First-principles data

Crystal & Functional & Remark & Schottky barrier to the valence band [eV] \\
\hline
Ta3Pt on amorphous HfSiO4 & r2SCAN with HSE06 band edges & a learned potential made the glass; doubtful & 4.513 \\